DFT results

[r2SCAN+rVV10//rev-vdW-DF2] adsorbed MoF6 on Si-terminated tetragonal MoSi2(112) (remark: the same calculation in rev-vdW-DF2 missed its lab check): adsorption energy (negative if bound) = -3.16 eV, formation energy (against Mo(s), HF(g) and H2(g)) = -4.70 eV
[RPBE-D3//r2SCAN+rVV10] Zr(NMe2)4 adsorbed on α-cristobalite SiO2(101) with 2.4 OSiMe3 and 2.4 OH per nm², coverage 0.61 per nm², intact (remark: not checked against measurements; one of several forms of this termination): adsorption energy (negative if bound) = -0.89 eV
[r2SCAN+rVV10//rev-vdW-DF2] Ni(CO)4 adsorbed on Al/Ni-terminated NiAl(110) precovered with 12.8 Al per nm², 0.94 nm² cell (remark: the same calculation in rev-vdW-DF2 missed its lab check on clean surfaces; the surface itself rearranges; an adsorbed state may be short-lived): adsorption energy (negative if bound) = -0.77 eV
[r2SCAN+rVV10] BuSH adsorbed on bare Rh(111), coverage 1.01 per nm², intact (remark: this method missed its lab check; at best metastable, as a reacted form is lower in r2SCAN+rVV10): adsorption energy (negative if bound) = -1.99 eV
[vdW-DF2] Ru(EtCp)2 adsorbed on bare NiSi(010), in the setting Pnma, whose b is the shortest axis, coverage 0.44 per nm², intact (remark: not checked against measurements; the thin slab distorts; the surface is metastable, as it has a lower form): adsorption energy (negative if bound) = -0.63 eV
[r2SCAN+rVV10] SiMe3(NEt2) adsorbed on hydroxylated monoclinic HfO2(-111), with 2.3 terminal OH and 2.3 bridging OH per nm², coverage 0.76 per nm², intact (remark: not checked against measurements): adsorption energy (negative if bound) = -1.07 eV
[rev-vdW-DF2] Ru(acac)3/Mo(110) (bare surface), coverage 0.65 per nm², intact (remark: the same calculation in r2SCAN+rVV10 missed its lab check; partly dissociated, with a bond stretched by over 18%; at best metastable, as a reacted form is lower in r2SCAN+rVV10): adsorption energy (negative if bound) = -6.06 eV
[r2SCAN+rVV10] clean p(2×2) Si(100) with tilted (buckled) surface dimers and adsorbed NH2, coverage 0.85 per nm², intact (remark: this method missed its lab check): adsorption energy (negative if bound) = -3.73 eV
[rev-vdW-DF2] HI adspecies on the Si termination of Mo3Si(110) (remark: this method missed its lab check; some starts fell apart, so it may be short-lived): adsorption energy (negative if bound) = -0.54 eV
[RPA@PBEsol//r2SCAN+rVV10] TiCl4 on hydroxylated hexagonal La2O3(0001) at 10.0 OH nm⁻², coverage 0.83 per nm², intact (remark: not checked against measurements; one of several forms of this termination; the surface is metastable, as it has a lower form; a bond of the surface opens): adsorption energy (negative if bound) = -3.31 eV
[r2SCAN+rVV10] BuNH2 adsorbed on bare β-Mo2N(001), coverage 0.69 per nm², intact (remark: this method missed its lab check; the surface is metastable, as it has a lower form): adsorption energy (negative if bound) = -1.80 eV
[HSE06-D3//r2SCAN+rVV10] HI adsorbate on a bare α-Al2O3(0001) slab, coverage 0.73 per nm², intact (remark: not checked against measurements; at best metastable, as a reacted form is lower in r2SCAN+rVV10): adsorption energy (negative if bound) = -0.69 eV